Calculated properties

| formula | space group | case | functional | result | measured |
|---|---|---|---|---|---|
| cubic HgI$_{2}$ (mercuric iodide) | Pa$\bar{3}$ | - | r²SCAN+D4 | theoretical density 5.65 g/cm^3; decomposition energy (negative if stable) 53 meV per atom | HgI2 (α (red, tetragonal), P42/nmc): density = 6.28 g/cm³ |
| triclinic PtKrF$_{6}$ | P$\bar{1}$ | - | DFT (r2SCAN) | theoretical density 4.44 g/cm^3; crystal binding energy relative to isolated atoms 2.45 eV/atom; N(E$_{F}$) 0.456 per eV per atom | - |
| hexagonal SiHTe | P6$_{4}$ | - | DFT (r2SCAN) | theoretical density 2.68 g/cm^3; crystal binding energy relative to isolated atoms 3.12 eV/atom | - |
| Mn2ThSi4O12 | P4/nbm | - | r²SCAN+U+rVV10 | theoretical density 4.77 g/cm^3 | - |
| orthorhombic Ru$_{2}$BaB$_{2}$ | Fddd | - | DFT (r2SCAN) | theoretical density 7.51 g/cm^3; crystal binding energy relative to isolated atoms 5.65 eV/atom; N(E$_{F}$) 0.36 per eV per atom | - |
| cubic PbNaRb$_{2}$F$_{6}$ | Fm$\bar{3}$m | - | DFT (r2SCAN) | theoretical density 4.82 g/cm^3; decomposition energy (negative if stable) 37 meV per atom; crystal binding energy relative to isolated atoms 3.77 eV/atom | - |
| monoclinic MoGaGdO$_{6}$ | P2$_{1}$ | - | DFT (r2SCAN) | theoretical density 6.37 g/cm^3; crystal binding energy relative to isolated atoms 5.86 eV/atom | - |
| tetragonal CuLi$_{2}$BN$_{2}$ | P4$_{2}$/mnm | - | DFT (r2SCAN) | theoretical density 3.32 g/cm^3; decomposition energy (negative if stable) 141 meV per atom; crystal binding energy relative to isolated atoms 4.46 eV/atom | - |
| orthorhombic MgB$_{4}$ (magnesium tetraboride) | Pnma | - | DFT (r2SCAN) | theoretical density 2.52 g/cm^3; crystal binding energy relative to isolated atoms 5.47 eV/atom | density = 2.495 g/cm³ (pycnometry) |
| orthorhombic InPt$_{4}$Gd | C222$_{1}$ | - | DFT (r2SCAN) | theoretical density 15.91 g/cm^3; decomposition energy (negative if stable) -4 meV per atom; crystal binding energy relative to isolated atoms 5.74 eV/atom; N(E$_{F}$) 0.49 per eV per atom | - |
| trigonal CrMoVScC$_{4}$ | P3m1 | spin-restricted | DFT (r2SCAN) | theoretical density 6.21 g/cm^3; crystal binding energy relative to isolated atoms 6.31 eV/atom; N(E$_{F}$) 0.497 per eV per atom | - |
| orthorhombic HfBaCl$_{6}$ | Fddd | - | DFT-PBE | theoretical density 3.01 g/cm^3; decomposition energy (negative if stable) 18 meV per atom; crystal binding energy relative to isolated atoms 4.25 eV/atom | - |
| rhombohedral Tl$_{3}$SbSe$_{3}$ | R3m | - | optB86b-vdW | theoretical density 7.54 g/cm^3 | - |
| TlCr3Se5 | C2/m | - | DFT (r2SCAN) | theoretical density 6.22 g/cm^3; decomposition energy (negative if stable) -5 meV per atom; crystal binding energy relative to isolated atoms 3.61 eV/atom | - |
| cubic PtBiI | F$\bar{4}$3m | - | r²SCAN+rVV10 | theoretical density 9.26 g/cm^3; decomposition energy (negative if stable) 72 meV per atom; crystal binding energy relative to isolated atoms 3.65 eV/atom | - |
| BaSmIr | Pnma | - | DFT (r2SCAN) | theoretical density 8.97 g/cm^3; N(E$_{F}$) 0.58 per eV per atom | - |